First-principles data

Calculations on gaseous InMe2(OiPr) (name: isopropoxodimethylindium) with binary-encounter-Bethe (BEB) theory on Hartree-Fock orbitals with an ωB97M-V threshold (remark: not checked against measurements) yield an electron-impact ionization rate coefficient (Maxwellian electrons, kT = 2 eV) of 5.4e-16 m³/s, an electron-impact ionization rate coefficient (Maxwellian electrons, kT = 3 eV) of 4e-15 m³/s and an electron-impact ionization rate coefficient (Maxwellian electrons, kT = 5 eV) of 2.6e-14 m³/s.